Simulation summary

1. YAlO3 (Pnma), at 3 GPa: LDA calculated band gap 5.73 eV